First-principles data

| Formula | Symmetry | System | Theory | Iridium isomer shift referenced to metallic iridium [mm/s] |
|---|---|---|---|---|
| V3Rh2Ir | Cmmm | 193Ir Mössbauer spectrum | r2SCAN meta-GGA | 1.49 |